DFT results

- trigonal TiSiO4 [#164], P = 2 GPa: r²SCAN ΔV/V0 -1.646 %
- beta-quartz SiO2, P = 2.5 GPa: PBE ΔV/V0 -1.845 %
- rhombohedral Nb3V2N5 [#166], P = 2 GPa: PBEsol ΔV/V0 -0.611 %
- hexagonal AlB3N4 [#187], P = 2 GPa: rev-vdW-DF2 ΔV/V0 -8.045 %